Computed values

binary-encounter-Bethe (BEB) theory on G0W0 levels//ωB97X-D3(BJ) run on gaseous Ge(OH), name: hydroxogermanium (remark: not checked against measurements) finished: energy of the electron-impact ionisation cross-section maximum = 64 eV